[HSE06@PBE] lead mercury sulfide PbHg4S5 [Imm2], -2% biaxial strain parallel to (100): calculated band gap = 1.16 eV
[PET-OMAD-S (machine-learned potential)] YScGaN3 [Cm]: formation energy = -1.30 eV per atom
[PBE] ZnBi2Te4, sheet, on the lattice of MnBi2Te4: mean distance to the nearest neighbour = 3.003 Å, height between the outermost atoms = 10.84 Å, mean distance from the Zn site to its 6 nearest neighbours = 2.933 Å
[PBEsol] barium aluminum tantalum oxide Ba2AlTaO6 [P4/mmm], -1% biaxial strain parallel to (001): lowest optical phonon at the zone centre (negative if imaginary) = 111.3 cm⁻¹, mean electronic relative permittivity = 4.973
[PBE+D3(BJ)] Hf3Ta2Se8Te2 [P3m1], under an applied pressure of 1 GPa: volume = 23.1 Å³ per atom
[PBEsol] GaAl2P2As [Imm2]: lowest optical phonon at the zone centre (negative if imaginary) = 97.16 cm⁻¹
[PBE] ordered Si0.5Ge0.25Sn0.25 [P3m1], -1.5% biaxial strain parallel to (0001): lowest optical phonon at the zone centre (negative if imaginary) = 55.06 cm⁻¹
[PBEsol] ordered AlP0.5As0.5 [F-43m]: electron effective mass = 0.31 electron masses
[PET-OMat-S (machine-learned potential)] NbSiCSn [R3m] (remark: doubtful: it includes the strain energy of another functional's geometry): formation energy = 0.51 eV per atom
[MACE-MPA-0+D3(BJ) (machine-learned potential)] silver scandium tantalum oxide AgScTa2O7 [P4/mmm]: volume = 14.0 Å³ per atom
[PBEsol] CaSrNF [R3m], +1% biaxial strain parallel to (0001): strain normal to the (0001) plane = -0.692 %
[PBEsol] MnFeCoNi intermetallic [Pmm2]: longest distance from Co to its first shell of neighbours = 2.478 Å